Task: estimate the MACE-MPA-0 (machine-learned potential) result for orthorhombic SrZrO$_3$ (100) (space group No. 62) (8.7 Å film).
Answer: surface energy σ 1.09 J/m^2

Task: estimate the PET-OMat-S+D3(BJ) (machine-learned potential) result for the (100) surface of rutile SnO2 (space group P42/mnm) (7.2 Å film).
Answer: surface energy σ 1.43 J/m^2

Task: estimate the DFT (PBEsol) result for the (110) surface of B2 AlPt (space group Pm-3m) (13.0 Å film).
Answer: surface energy σ 1.18 J/m^2

Task: estimate the PET-MAD-S 1.6 (machine-learned potential) result for fluorite CdF$_2$ (110) (space group No. 225) (3.8 Å film).
Answer: surface energy σ 0.60 J/m^2